Formula	Space group	System	Theory	Work function φ [eV]
Nb4SiC3	P63/mmc	(10-10) surface	DFT-r2SCAN	3.79
Nb$_{6}$C$_{5}$ (210)	Pmmm	-	DFT-r2SCAN	3.44
InCo$_{4}$Ge$_{6}$ (001)	I$\bar{4}$2m	treated as non-magnetic	DFT-r2SCAN	4.90
PtTi$_{6}$Sb (211)	Pm$\bar{3}$	-	DFT-PBEsol	3.82
NbS	P-6m2	(0001) surface	DFT-r2SCAN	5.16
Ga$_{9}$Ir$_{3}$Sm$_{2}$ (310)	Cmcm	-	DFT-r2SCAN	3.61
Hf$_{3}$GeN$_{2}$ (10$\bar{1}$0)	P6$_{3}$/mmc	-	DFT-r2SCAN	2.95
(100)-oriented Dy2PdGe surface	P21/m	-	DFT-r2SCAN	3.14
RuCr$_{2}$ (311)	Fd$\bar{3}$m	-	DFT-r2SCAN	3.86
LaGe$_{2}$ (10$\bar{1}$1)	P6/mmm	-	DFT-r2SCAN	3.80
Zr$_{2}$Ge (111)	I4/mcm	-	DFT (LDA)	3.98
Sc2GaTe	P63/mmc	(10-10) surface	DFT (LDA)	3.51
SnInPd$_{4}$Mn$_{2}$ (01$\bar{1}$8)	R$\bar{3}$m	-	DFT-r2SCAN	4.44
Ru$_{2}$CoB$_{2}$ (201)	P4/mbm	-	DFT-r2SCAN	5.15
Mn5SiB2	I4/mcm	(001) surface	DFT-r2SCAN	4.60
Sc$_{4}$O (102)	P2/m	-	DFT-r2SCAN	3.21